HSE12s run on TiRh2(001) slab [Pnma, orthorhombic], 15.6 Å thick layer finished: work function = 4.38 eV
HSE06 run on Mn2IrAl(110) slab [F-43m, cubic], 4.1 Å thick layer (remark: doubtful) finished: work function = 4.02 eV